Task: estimate the r2SCAN on HSE06 geometries result for the P_Ge–Hf_Ge center in hexagonal GeO2 (charge 0, spin 1/2, about C1 symmetry, nucleus: O with 1 P at 1.53 Å and 1 Hf at 2.23 Å, 2.63 Å from the atom with the most spin) (remark: this charge is never the stable one).
Answer: ¹⁷O quadrupole coupling constant -4.35 MHz and site spin magnetisation (Voronoi-cell integration) 0.098 electrons

Q: What does HISS give for a regular Hf atom (as a self-trapping site) near the interface of HfO2/SiO2 on Si0.75Ge0.25(001) strained to Si (0.7 Å into the amorphous SiO2 from interface 2, the first interface of SiO2 with HfO2, at a site bonded to 5 O) (remark: one site in one model; shallow levels aren't counted)?
A: The stable charge state for EF from EV to EC in Si0.75Ge0.25 is 0.00 e.

Q: What does HISS give for an interstitial O atom near the interface of Al2O3 with GaN(0001) (5.4 Å into the GaN from interface 2, the N face, (000-1), of GaN against Al2O3, bonded to 4 Ga at charge +2, bonded to 2 Ga + 1 N at charge 0) (remark: one site in one model; shallow levels aren't counted; includes a wider rearrangement of the stack; the defect moves or rebonds away from this site)?
A: The lowest-energy charge state with the Fermi level at the GaN valence band edge is 2 e and the charge state with the lowest formation energy for EF at the CBM of GaN is 0.00 e.

Task: estimate the r2SCAN+rVV10 result for the ligand transfer F* + BBr3 → Br* + BFBr2, which hands Br to a top Zn atom (originally bonded to 5 F) on ZnF2(110) slab (1.65 nm² supercell) (remark: not checked against measurements).
Answer: adsorption energy of the unreacted molecule (negative = exothermic) -1.58 eV, reaction energy before product desorption, relative to the separated reactants -1.28 eV and energy of the separated products relative to the separated reactants, in the most stable surface configuration found -1.11 eV

Task: estimate the DFT-r2SCAN result for Ta at the Σ5 (310)[001] symmetric tilt boundary in body-centred cubic W (substitutional (W replaced), solute loading 3.15 atoms per nm²).
Answer: minimum Ta-W distance 2.71 Å, net Bader charge of the Ta solute atom 0.82 e and Δδn (normal expansion, relative to clean GB) 0.05 Å

Q: What does r2SCAN+rVV10 give for the reaction Ge-Ge + H2S → Ge-SH + H-Ge of one molecule with one Ge-Ge bond in amorphous GeSe (at one 2.59 Å bond picked for a low transition state, with the attacked Ge bonded to 3 Se and 1 Ge, and the leaving Ge to 2 Se and 2 Ge at angles of 95°, 100° and 168° to the bond) (remark: a learned potential made the glass; other bonds change too; a higher saddle may lie on the way)?
A: The zero-point vibrational energy (ZPVE) correction to the saddle-point energy relative to the free molecule and the gas-free glass is -0.02 eV.

Q: What does DFT-r2SCAN give for interstitial cobalt diffusion in NbSi2 in P6222?
A: The Q_Bader(Co), lowest-energy state is -1.83 e, the magnetic moment of Co in the lowest-energy state is 0 μB, the defect relaxation volume in the ground state is 12.5 Å3, the d_min(Co-Si) in the lowest-energy configuration is 2.10 Å and the d_min(Co-Nb) in the lowest-energy configuration is 2.68 Å.

Task: estimate the optB86b-vdW on r2SCAN geometries result for vacancy-assisted chromium migration in IrO2 in P42/mnm (Ir sublattice, paired with V_Ir, rich limits at the elemental references or the onset of spontaneous vacancy formation, other compounds not considered) (remark: the same calculation in r2SCAN missed its lab check; diffusion in real samples may be far faster).
Answer: diffusion activation energy at the equilibrium vacancy concentration under Ir-rich conditions 7.30 eV and diffusion activation energy at the equilibrium vacancy concentration under O-rich conditions 4.46 eV

Q: What does rev-vdW-DF2 give for CO on Rh(100) (supercell area of 1.16 nm²)?
A: The work function at an adsorbate density of 0.9 nm⁻² is 5.63 eV, the average Bader charge per adsorbate at a coverage of 0.9 nm⁻² is -0.25 e, the work function at an adsorbate density of 3.4 nm⁻² is 6.26 eV, the average Bader charge per adsorbate at a coverage of 3.4 nm⁻² is -0.22 e, the work function at an adsorbate density of 5.2 nm⁻² is 6.55 eV and the average Bader charge per adsorbate at a coverage of 5.2 nm⁻² is -0.20 e.

Task: estimate the r2SCAN+rVV10 result for the ligand transfer O* + PCl3 → O-PCl2* + Cl*, which hands Cl to a top Mg atom (originally bonded to 5 O) on bare MgO(100) (1.41 nm² cell) (remark: the saddle covers only a later part of the step; the saddle may be that of another motion).
Answer: ΔZPE of activation from the adsorbed state 0.01 eV and change in zero-point energy from the separated reactants to the transition state 0.03 eV

Task: estimate the PBEsol on rescaled r2SCAN geometries (VASP) result for Ge substituting for N at an intrinsic stacking fault (ISF) on (111) in AlN in F-43m (-1 charge state, referenced to the corresponding bulk site on the energetically favored side of the polar fault) (remark: not checked against measurements; uncertain by about 0.02 eV from the potential step across the fault).
Answer: relative defect energy ΔE at a hexagonal (h) site 0.3 Å from the fault mid-plane towards the anion-polar face 0.498 eV, E_seg (hexagonal stacking, 2.2 Å from the fault midplane toward the cation face) 0.611 eV and site energy E_site in cubic (ABC) stacking at a distance of 2.8 Å from the central plane of the fault in the anion-face direction 0.098 eV

Task: estimate the RPBE//rev-vdW-DF2 result for the reaction AlH(acac)* → AlH* + acac* on Al/Cu-terminated η2-CuAl(001) (axes b < c < a) (acac: acetylacetonate) (remark: this method puts whole depositions too far uphill).
Answer: reaction energy for separately adsorbed reactants and products 0.43 eV

Q: What does HSE06 ΔSCF on r2SCAN+rVV10 geometries give for a C atom (bonded to 2 H, C and S) of intact adsorbed EtSH on bare (10-10)-oriented β-Si3N4 surface (at a coverage of 0.76/nm²) (remark: its lab check passed, but had no case like this; less sure, as electrons probably drifted into a level that the hole pulls down)?
A: The C 1s core-level binding energy (CLBE, from the surface's pre-adsorption vacuum level, aligned to one measured peak) is 292.26 eV.

Q: What does rev-vdW-DF2 give for an ordered monolayer of the phosphonic acid C12H24F3O3P (R-PO(OH)2 → RPO3H* + ½ H2, R = 12,12,12-trifluorododecyl) on bare NiAl(110) (4.33 molecules per nm², 1 per cell)?
A: The number of gauche defects in the tails is 0 per cell, the average number of bonds anchoring the adsorbate to the surface is 2 per molecule and the mean bond length between adsorbate O and surface Al is 1.90 Å.

Q: What does ωB97M-V/SMD//B3LYP-D4 give for the cleavage of the Si–N bond of the silicon nitride cluster model SiF3-NHSiH3 by H3PO4 in aqueous solution (no further explicit waters, etchant at 1 mol/L, associative path) (remark: this method missed its lab check; ωB97M-V's Si-N barriers are far below those from measured etch rates)?
A: The gas-phase electronic component of the free-energy barrier at 25 °C is 32.2 kJ/mol, the continuum solvation contribution to the Gibbs energy of activation at 25 °C is 17.0 kJ/mol, the contribution of the zero-point energy change to the free energy of activation at 25 °C is -9.7 kJ/mol, the ΔH‡_thermal (25 °C, excl. ZPE) is 2.3 kJ/mol and the entropy correction (-TΔS) to the Gibbs activation energy at 25 °C is -5.9 kJ/mol.

Task: estimate the DFT-r2SCAN result for the P-4m2 phase of InAlP2 with tin substituted for 6.25% of its indium atoms (6.8×10²⁰ dopants per cm³) (ordered alloy host, periodically repeated neutral impurities of -42m point symmetry, r2SCAN lattice of the dopant-free host) (remark: not checked against measurements).
Answer: average bond length around Sn 2.578 Å, magnitude of the Sn off-centring from the lattice site 0.00 Å, magnetic moment per impurity atom 0.62 μB and avg. NN bond length of the replaced host atom (undoped) 2.538 Å

Task: estimate the ωB97M-V/C-PCM//B3LYP-D4 result for the aqueous reaction S(O)2(OH)(OOH) + H15FOSi10 (SMILES O[Si]1(F)[SiH]2[SiH2][SiH]3[SiH2][SiH]([SiH2]2)[SiH2][SiH]1[SiH2]3) → H2SO4 + H15FO2Si10 (SMILES O[Si]1(F)O[SiH]2[SiH2][SiH]3[SiH2][SiH]([SiH2]2)[SiH2][SiH]1[SiH2]3) (undissociated species, c = 1 mol/L, pure H2O as implicit solvent only) (remark: checked against only a few measurements).
Answer: free energy of reaction ΔGr (T = 25 °C) -540.3 kJ/mol

Task: estimate the r2SCAN ΔSCF on r2SCAN+rVV10 geometries result for a Cl atom (bonded to 2 Zn of the surface) of reacted SiHCl3 (split into Cl2HSi (on O) and Cl (on Zn)) on fluorinated wurtzite ZnO(10-10) slab, 11.9 F per nm² (at a coverage of 0.75/nm²) (remark: not checked against measurements; the surface is metastable, as it has a lower form; other products may be lower).
Answer: ΔBE(Cl 2p3/2) vs. Cl bonded to Si in SiHCl3(g) -0.96 eV, initial-state contribution to the Cl 2p3/2 core-level shift relative to Cl bonded to Si in gas-phase SiHCl3 0.37 eV and Cl 2p3/2 BE shift due to final-state effects, referenced to Cl bound to Si in SiHCl3 vapor -1.33 eV

Q: What does rev-vdW-DF2 give for S-substitutional Pt in freestanding ML 1T-HfS2 (remark: not checked against measurements)?
A: The E_form (neutral) w.r.t. fcc Pt and α-S is 2.20 eV.

Q: What does DD-r2SCAN give for a Co_Ti center in rutile (TiO2) (overall spin moment 3 μB when the defect charge is +2, 2 μB when it is +1) (remark: the same atoms are lower as another defect; one charge is never the lowest (negative U); depends on the cell's size; such values missed their lab check)?
A: The effective vibrational quantum ħΩ at charge +2 along the generalized coordinate Q between charge states +2 and +1 is 25 meV, the reorganisation energy λ for q = +1, starting at the q = +2 equilibrium geometry is 1.10 eV, the Huang–Rhys factor S for relaxation in charge state +1 from the geometry of charge state +2 is 34 and the effective vibrational quantum ħΩ at charge +1 along the generalized coordinate Q between charge states +2 and +1 is 27 meV.

Q: What does optB88-vdW//rev-vdW-DF2 give for the reaction Co(tmeda)Cl2* → Co(CH3N(CH3)CH2CHN(CH3)CH3)Cl2* + H* on Si-terminated CoSi2(111) precovered with 8.1 Cl per nm² (1.49 nm² cell, tmeda: tetramethylethylenediamine) (remark: the same calculation in rev-vdW-DF2 missed its lab check on clean surfaces' barriers; the barrier may be far too high, as the path may not begin at the reactant's lowest pose; the surface itself rearranges; the clean surface was searched harder than the layer; it binds differently on the clean surface; the clean surface's value is doubtful)?
A: The ETS(covered) − ETS(clean), both relative to the gas phase is 2.61 eV.

Q: What does DD-RSH-CAM give for a Ni_i center in ordered Mg0.5Zn0.5O in Pmc21 (chemically ordered alloy) (remark: a lower state may be missing; less sure for a partly filled d or f shell; the host's gap may be too wide; this method missed its lab check)?
A: The charge-state transition level (+2/+1) referenced to the VBM is 5.10 eV, the charge-state transition level (+2/+1) under the CBM is 0.64 eV, the charge-state transition level (+1/0) referenced to the VBM is 5.48 eV and the donor ionization energy (+1/0) is 0.25 eV.

Q: What does HSE06 on r2SCAN+rVV10 geometries give for a free-standing (100) slab of antipolar orthorhombic (Pbca) Hf0.5Zr0.5O2 with 6 cation layers (indices defined for lattice constants 10.0, 5.2, 5.1 Å, hafnium and zirconium occupying alternate planes, double-sided adsorption with 1 NH3 per side in a 27 Å² cell) (remark: not checked against measurements; sensitive to the arrangement of H; the k-mesh can miss a band edge)?
A: The ionization energy averaged over both surfaces is 6.13 eV, the average electron affinity (EA) of the top and bottom surfaces is 0.79 eV and the calculated band-gap energy (counting any surface states) is 5.35 eV.

Q: What does RPBE//rev-vdW-DF2 give for the reaction Ni(acac)* + H* → Ni* + Hacac* on Ni/Si-terminated NiSi(010) (axes b < a < c) (Hacac: acetylacetone (enol), acac: acetylacetonate) (remark: this method puts whole depositions too far uphill)?
A: The reaction energy for separately adsorbed reactants and products is -0.31 eV.

Task: estimate the PBEsol + non-self-consistent spin-orbit coupling on rescaled r2SCAN geometries result for a free-standing 2.95 nm thick (110) film of WSi2 in I4/mmm (13 atomic layers, 300 K, current along [1-1-1]) (remark: not checked against measurements).
Answer: Sharvin conductance per unit width with EF shifted by -0.2 eV 10.9 G₀/nm, Sharvin conductance per unit width with EF shifted by -0.1 eV 9.27 G₀/nm, Sharvin conductance per unit width with EF shifted by +0.1 eV 8.99 G₀/nm and Sharvin conductance per unit width with EF shifted by +0.2 eV 9.46 G₀/nm

Task: estimate the HSE06 on r2SCAN geometries result for an O atom (bonded to 2 In and 2 Zn; 2.90 Å from the defect) at an O vacancy with two H 4.1 and 4.2 Å away (charge 0; as two H on metals; the missing O was bonded to 4 In; the metals nearest to the vacant site are In at 2.3 Å, In at 2.6 Å, In at 2.6 Å, In at 2.8 Å and Zn at 3.0 Å) in amorphous InZnO_x (In/Zn = 1/2) (remark: such values missed their lab check; a learned potential made the glass).
Answer: ¹⁷O C_Q -2.02 MHz

Q: What does DFT-HSE06 give for an Os_Hf center in monoclinic HfO2 (charge -3, spin 1/2, about C1 symmetry, nucleus: O with 1 Os at 2.01 Å and 3 Hf at 2.07 to 2.22 Å, 2.01 Å from the atom with the most spin) (remark: this charge is never the stable one)?
A: The ¹⁷O HFC principal value Aii (lowest in magnitude) is 6.57 MHz, the intermediate-magnitude principal value of the ¹⁷O hyperfine tensor is 8.70 MHz, the ¹⁷O HFC principal value Aii (greatest in magnitude) is -14.3 MHz and the core contribution to the ¹⁷O Fermi contact term is 4.68 MHz.

Q: What does DD-PBE0 on HSE06 geometries give for the Ti_Si–Sc_Si center in 4H-SiC (4H polytype, charge 0, spin 1/2, on the quasi-cubic site of Si and the quasi-cubic site of Si, about C1 symmetry, nucleus: C with 4 Si at 1.90 to 1.93 Å, 3.19 Å from the atom with the most spin)?
A: The isotropic ¹³C hyperfine coupling constant is 4.07 MHz, the dipolar ¹³C hyperfine coupling constant T (A∥ = a_iso + 2T) is 3.50 MHz and the site spin magnetisation (Voronoi-cell integration) is 0.030 electrons.

Q: What does PBE0-D3(BJ)//ωB97X-D3(BJ) give for the gas-phase dissociation CrO2Et2 → CrO2Et + C2H5 (remark: not checked against measurements; the double hybrid and the other functionals disagree)?
A: The D_0 is 1.76 eV.

Q: What does HSE06 on r2SCAN geometries give for an O atom (of a hydroxyl; neighbours Ga at 1.89 Å (which has 4 O), Ga at 1.90 Å (4 O); H at 1.018 Å; 1.02 Å from the defect) at interstitial H (charge +1; as a hydroxyl; nearest metals Ga at 2.3 Å, Ga at 2.5 Å, Ga at 2.6 Å, Ga at 3.0 Å and Ga at 3.2 Å) in amorphous InGaO_x (In/Ga = 1/5) (remark: such values missed their lab check; a learned potential made the glass)?
A: The ¹⁷O C_Q is 6.64 MHz and the EFG asymmetry parameter η is 0.29.

Q: What does transition-state theory on rev-vdW-DF2 give for a single Ir adatom on bare ZrN(100) (remark: the same calculation in r2SCAN+rVV10 missed its lab check on barriers; the program warned about an electronic state; the prefactor is assumed, and may be tenfold off)?
A: The per-path rate constant for hopping in the lowest-barrier direction at 25 °C is 3.5 s⁻¹, the per-path rate constant for hopping in the lowest-barrier direction at 100 °C is 1300 s⁻¹, the per-path rate constant for hopping in the lowest-barrier direction at 250 °C is 1.1e+06 s⁻¹ and the per-path rate constant for hopping in the lowest-barrier direction at 400 °C is 5.2e+07 s⁻¹.

Task: estimate the DD-r2SCAN result for an Ag_C center in cubic diamond (C) (overall spin moment 2 μB when the defect charge is +1, 3 μB when it is 0) (remark: the spin is unsure; such values missed their lab check).
Answer: vertical emission energy for radiative electron capture at charge state +1 3.89 eV, vertical photoionization energy for electron emission from charge state 0 4.21 eV, Eem^vert (h⁺ capture, initial q = 0) 1.38 eV and vertical optical ionization energy, hole to the valence band, initial charge state +1 1.69 eV